First-principles data

With PET-OMat-S (machine-learned potential), we obtain for Sn2GeSi (space group C2) (+2.4% uniaxial strain along [100]) a strain energy of 3.915 meV per atom and a stress along the uniaxial loading direction (positive for tension) of 1.794 GPa.